At the PBE0@PBE level, zinc-blende cadmium monosulfide shows a computed min. direct gap of 2.750 eV. When CdS (F-43m) is measured, the band gap is 2.4 eV (sphalerite).

According to MACE-MPA-0 (machine-learned potential), TaN (P63/mmc) has a ΔHf of -1.11 eV atom⁻¹. In experiments on TaN (hexagonal), the formation enthalpy is -251 kJ/mol (298 K).

According to rev-vdW-DF2, a nanosheet of Ge3SSeTe (#156) (3L) (remark: doubtful) has a workfunction of 6.08 eV.

At the PBEsol level, the (0001) surface of Ti3N2 (R-3c) (9.5 Å film) shows a computed band-gap energy of 0.00 eV.